Relaxed structures from a DFT study of the aqueous cleavage of the Si-C bond of SiF3-C6H5 (a cluster model of a low-k film, as made or after a plasma) by HF; 3 further explicit waters

They can include metastable forms and fragments. Learned potentials proposed many of the starting structures.

The reactants' complex (6 C, 4 F, 12 H, 3 O and 1 Si atoms, singlet), relaxed in B3LYP-D4 in a continuum of water:
26
pbc="F F F"
F 1.563 -1.351 -2.973
Si 1.225 0.144 -2.534
F -0.16 0.557 -3.204
F 2.312 1.024 -3.318
C 1.289 0.409 -0.736
C 0.457 1.363 -0.117
C 0.521 1.561 1.264
C 1.409 0.809 2.04
C 2.242 -0.14 1.435
C 2.185 -0.34 0.053
F -1.023 -1.698 -1.438
O -2.526 -0.108 1.661
O -2.821 0.4 -1.031
O -0.731 -1.954 0.939
H -0.248 1.95 -0.709
H -0.129 2.301 1.737
H 1.453 0.961 3.121
H 2.937 -0.727 2.041
H 2.836 -1.088 -0.407
H -2.112 0.663 2.079
H 0.16 -1.666 1.2
H -2.708 0.172 0.729
H -2.225 -0.318 -1.328
H -3.691 0.167 -1.39
H -1.355 -1.268 1.315
H -0.86 -1.823 -0.429

The products' complex (6 C, 4 F, 12 H, 3 O and 1 Si atoms, singlet), relaxed in B3LYP-D4 in a continuum of water:
26
pbc="F F F"
F 0.441 -3.014 0.033
Si 1.8 -2.143 -0.504
F 2.722 -3.47 -0.294
F 1.096 -1.979 -1.966
C -1.374 2.35 0.331
C -0.03 2.687 0.548
C 0.961 2.193 -0.308
C 0.61 1.364 -1.379
C -0.73 1.022 -1.594
C -1.723 1.516 -0.741
F 3.139 -1.271 -1.036
O 1.563 -1.065 0.76
O -2.046 -2.108 0.689
O -0.636 -0.383 1.841
H 0.241 3.335 1.386
H 2.009 2.454 -0.139
H 1.385 0.98 -2.046
H -1 0.37 -2.428
H -2.77 1.25 -0.907
H -0.858 0.512 1.503
H 2.182 -0.317 0.77
H 0.276 -0.64 1.431
H -2.514 -2.712 1.287
H -1.318 -1.058 1.416
H -1.277 -2.614 0.349
H -2.15 2.741 0.994

The products' complex (6 C, 4 F, 12 H, 3 O and 1 Si atoms, singlet), relaxed in B3LYP-D4 in a continuum of water:
26
pbc="F F F"
F 0.648 2.624 -1.786
Si 1.882 1.697 -1.275
F 1.819 2.398 0.238
F 1.906 0.884 -2.734
C -1.738 1.227 0.263
C -1.912 0.898 1.613
C -1.984 -0.447 2.002
C -1.88 -1.461 1.039
C -1.708 -1.129 -0.309
C -1.637 0.214 -0.697
F 3.379 2.279 -1.528
O 1.681 0.178 -0.508
O 1.308 -0.196 1.951
O 1.433 -2.079 -1.623
H -1.992 1.688 2.363
H -2.125 -0.704 3.055
H -1.936 -2.509 1.343
H -1.632 -1.92 -1.06
H -1.499 0.471 -1.75
H 2.018 -2.209 -2.387
H 1.586 -0.717 -1.018
H 1.647 -1.068 2.208
H 0.344 -0.245 2.092
H 0.533 -2.2 -1.969
H 1.539 0.05 0.517
H -1.681 2.275 -0.041

An intermediate (6 C, 4 F, 12 H, 3 O and 1 Si atoms, singlet), relaxed in B3LYP-D4 in a continuum of water:
26
pbc="F F F"
F -1.634 -0.309 2.541
Si -1.943 -1.013 1.079
F -2.807 -2.403 1.045
F -3.373 -0.117 0.974
C -1.178 -0.277 -0.453
C -0.638 -1.09 -1.467
C -0.056 -0.527 -2.609
C 0.021 0.865 -2.742
C -0.5 1.689 -1.737
C -1.105 1.12 -0.612
F -0.524 -2.016 1.364
O 2.639 -0.008 -0.694
O 1.754 -0.805 1.563
O 0.782 1.158 2.875
H -0.669 -2.179 -1.372
H 0.345 -1.175 -3.393
H 0.486 1.306 -3.628
H -0.44 2.776 -1.834
H -1.518 1.78 0.156
H 0.926 -1.35 1.427
H 1.923 0.056 -1.352
H 3.004 0.89 -0.631
H 1.448 0.013 2.111
H 2.088 -0.476 0.643
H 1.107 1.248 3.786
H -0.138 0.842 2.958
